compound, symmetry, case, functional, result
YLa3Rb4S8, "R-3m, No. 166", at 300 K, r²SCAN+rVV10, cubic forces at classical thermal displacements percent of harmonic 19; four phonon percent of heat carrying phonons scattering 7
AlBa2SbO6, "Fm-3m, No. 225", at 300 K, r2SCAN, cubic forces at classical thermal displacements percent of harmonic 14; four phonon percent of heat carrying phonons scattering 5; tunnelling percent of conductivity 5
Nb4Ti2Ba7O21, "R-3m, No. 166", at 300 K, r2SCAN, cubic forces at classical thermal displacements percent of harmonic 15; four phonon percent of heat carrying phonons scattering 7; tunnelling percent of conductivity 19
MnTeSe4, C2/m, at 600 K, r²SCAN+rVV10, cubic forces at classical thermal displacements percent of harmonic 26; four phonon percent of heat carrying phonons scattering 13; tunnelling percent of conductivity 5
Er3NdS6, "P21/m, No. 11", at 600 K, r2SCAN, cubic forces at classical thermal displacements percent of harmonic 24; four phonon percent of heat carrying phonons scattering 8; tunnelling percent of conductivity 14
Cd2OTe, "I-42d, No. 122", at 300 K, r2SCAN, cubic forces at classical thermal displacements percent of harmonic 26; four phonon percent of heat carrying phonons scattering 17; tunnelling percent of conductivity 4
MgZnSi2As4, I-4, at 300 K, r2SCAN, cubic forces at classical thermal displacements percent of harmonic 17; four phonon percent of heat carrying phonons scattering 10; tunnelling percent of conductivity 0.00
Ti2AlN, P63/mmc, at 300 K, r2SCAN, cubic forces at classical thermal displacements percent of harmonic 13; four phonon percent of heat carrying phonons scattering 10; tunnelling percent of conductivity 0.00
La4N2S3, "Pnnm, No. 58", at 300 K, r2SCAN, cubic forces at classical thermal displacements percent of harmonic 14; four phonon percent of heat carrying phonons scattering 6; tunnelling percent of conductivity 6
InCdSbSe, "R3m, No. 160", at 300 K, r²SCAN+rVV10, cubic forces at classical thermal displacements percent of harmonic 21; four phonon percent of heat carrying phonons scattering 25; tunnelling percent of conductivity 1
PrNaO2, "I41/amd, No. 141", at 600 K, r2SCAN, cubic forces at classical thermal displacements percent of harmonic 25; four phonon percent of heat carrying phonons scattering 26; tunnelling percent of conductivity 16
Zr2Gd2O7, "C2/m, No. 12", at 600 K, r2SCAN, cubic forces at classical thermal displacements percent of harmonic 21; four phonon percent of heat carrying phonons scattering 21; tunnelling percent of conductivity 20
TiGeTe6, "C2/m, No. 12", at 300 K, r²SCAN+rVV10, cubic forces at classical thermal displacements percent of harmonic 19; four phonon percent of heat carrying phonons scattering 14; tunnelling percent of conductivity 5
Ga2Sr2S5, "Pbca, No. 61", at 600 K, r2SCAN, cubic forces at classical thermal displacements percent of harmonic 26; four phonon percent of heat carrying phonons scattering 10; tunnelling percent of conductivity 36
Ti2CsCl7, "P2/c, No. 13", at 600 K, r²SCAN+U+rVV10, cubic forces at classical thermal displacements percent of harmonic 29; four phonon percent of heat carrying phonons scattering 23; tunnelling percent of conductivity 38
NbO(PO4), P4/n, at 300 K, r2SCAN, cubic forces at classical thermal displacements percent of harmonic 13; four phonon percent of heat carrying phonons scattering 13; tunnelling percent of conductivity 3
V3O7, Pmmn, at 300 K, r²SCAN+U+rVV10, cubic forces at classical thermal displacements percent of harmonic 15; four phonon percent of heat carrying phonons scattering 9; tunnelling percent of conductivity 6
L11 PtCu, R-3m, at 300 K, r2SCAN, cubic forces at classical thermal displacements percent of harmonic 18; four phonon percent of heat carrying phonons scattering 10; tunnelling percent of conductivity 1
NaSr3Be3(BO3)3F4, R3m, at 300 K, r2SCAN, cubic forces at classical thermal displacements percent of harmonic 14; four phonon percent of heat carrying phonons scattering 18; tunnelling percent of conductivity 30
MnOF, "Imma, No. 74", at 600 K, r²SCAN+U, cubic forces at classical thermal displacements percent of harmonic 24; four phonon percent of heat carrying phonons scattering 24; tunnelling percent of conductivity 10
ordered MoTe0.5Se1.5, "P-6m2, No. 187", at 300 K, r²SCAN+rVV10, cubic forces at classical thermal displacements percent of harmonic 12; four phonon percent of heat carrying phonons scattering 2; tunnelling percent of conductivity 0.00
Ba3FeRu2O9, P63/mmc, at 300 K, r²SCAN+U, cubic forces at classical thermal displacements percent of harmonic 18; four phonon percent of heat carrying phonons scattering 5; tunnelling percent of conductivity 10
YWB4, Pbam, at 300 K, r2SCAN, cubic forces at classical thermal displacements percent of harmonic 11; four phonon percent of heat carrying phonons scattering 1; tunnelling percent of conductivity 1
In4GeS3, "I4/mmm, No. 139", at 300 K, r2SCAN, cubic forces at classical thermal displacements percent of harmonic 24; four phonon percent of heat carrying phonons scattering 19; tunnelling percent of conductivity 13
BaSeS3, "Pnma, No. 62", at 600 K, r²SCAN+rVV10, cubic forces at classical thermal displacements percent of harmonic 27; four phonon percent of heat carrying phonons scattering 14; tunnelling percent of conductivity 27
NdRbTe4, "P4/nbm, No. 125", at 300 K, r²SCAN+rVV10, cubic forces at classical thermal displacements percent of harmonic 22; four phonon percent of heat carrying phonons scattering 7; tunnelling percent of conductivity 8
TiLi4O4, "Cmcm, No. 63", at 300 K, r2SCAN, cubic forces at classical thermal displacements percent of harmonic 19; four phonon percent of heat carrying phonons scattering 7; tunnelling percent of conductivity 7
ilmenite-type SnCdO3, -, at 600 K, r2SCAN, cubic forces at classical thermal displacements percent of harmonic 21; four phonon percent of heat carrying phonons scattering 16; tunnelling percent of conductivity 10
Ca2Ge3O8, "C2/m, No. 12", at 600 K, r2SCAN, cubic forces at classical thermal displacements percent of harmonic 18; four phonon percent of heat carrying phonons scattering 11; tunnelling percent of conductivity 19
ordered In0.125Al0.875N, "Cm, No. 8", at 600 K, r2SCAN, cubic forces at classical thermal displacements percent of harmonic 17; four phonon percent of heat carrying phonons scattering 5
arsenopyrite-type FeAsSe, -, at 300 K, r2SCAN, cubic forces at classical thermal displacements percent of harmonic 12; four phonon percent of heat carrying phonons scattering 3; tunnelling percent of conductivity 1
BaCuCO3F2, "P63/m, No. 176", at 300 K, r2SCAN, cubic forces at classical thermal displacements percent of harmonic 16; four phonon percent of heat carrying phonons scattering 12; tunnelling percent of conductivity 13